hexagonal YInCO [P63mc, no. 186]
functional: r2SCAN meta-GGA
static dielectric constant: 20